{"formula": "monoclinic BaLaAlS4", "sg": "P2_1/m, No. 11", "xc": "HSE06 hybrid DFT", "calculated band-gap energy [eV]": 2.61}
{"formula": "NiMn3Sn2(PO4)6", "sg": "P1", "xc": "HSE06 hybrid DFT", "calculated band-gap energy [eV]": 1.52}